Computed values

r2SCAN predicts that CuBi2CrO6 (space group C2/m) has a Cr-site bond length averaged over the 6 nearest neighbours of 1.937 angstrom.